DFT results

[r²SCAN] orthorhombic SrCu2O3 (space group #65), C atom occupying an O lattice site (C_O) (6-fold site), dopant: C, 16.7%: a-axis length = 4.017 angstrom, b lattice parameter = 11.26 angstrom, unit-cell edge length c = 3.650 angstrom, average distance from the dopant site to its 2 nearest neighbors = 1.809 angstrom, relative change in mean atomic volume = 4.313 %